compound & space group & system & method & remark & result \\
\hline
Ge & - & Au$_\text{Ge}$ defect & DD-RSH-CAM & an unsure finite-size correction; unreliable, as a larger cell changes the relaxation energy greatly; this method missed its lab check on levels & mean phonon energy ħω for electron capture at q = 0 22 meV \\
Si & - & Ag$_\text{Si}$ defect & r2SCAN with HSE06 band edges & unreliable, as a larger cell changes the relaxation energy greatly & mean phonon energy ħω for electron capture at q = +1 36 meV \\
zinc-blende GeSi & F-43m & Na$_\text{Ge}$ defect & DFT-HSE06 & not converged with the cell's size; unreliable, as a larger cell changes the relaxation energy greatly & avg. phonon energy (h⁺ capture at q = -2) 26 meV \\
AsGa & - & P$_\text{Ga}$ defect & DD-RSH-CAM & unreliable, as a larger cell changes the relaxation energy greatly & mean phonon energy ħω for electron capture at q = +2 24 meV \\